| Crystal | Symmetry | System | Theory | Result |
|---|---|---|---|---|
| TiWMn2Fe2Si2 | No. 122 | (101) surface, spin-unpolarized | DFT-r2SCAN | surface formation energy 3.3 J m-2 |
| SrZn2Si2 | I4/mmm | (102) surface | DFT-r2SCAN | surface formation energy 0.9 J m-2 |
| Ti7N8 | No. 215 | - | DFT-r2SCAN | mean atomic volume 10 A^3/atom |
| KLiCuTaS4 | No. 40 | - | DFT-r2SCAN | volumetric mass density 3.45 g/cc; energy relative to competing phases 25 meV per atom; crystal binding energy relative to isolated atoms 4.46 eV atom⁻¹ |